{"compound": "Cs3NaTe4", "space_group": "Immm", "system": "under uniaxial strain of +0.8% in the [001] direction", "method": "HSE", "largest Cs–ligand distance in the first coordination shell [Å]": 4.403, "mean lateral strain ε_lat [%]": -0.269}
{"compound": "Bi4Cs4HgRb4Zn", "space_group": "C2/m", "system": "external pressure of 0.5 GPa", "method": "HSE", "largest Cs–ligand distance in the first coordination shell [Å]": 4.496, "relative change in volume ΔV/V0 [%]": -4.551}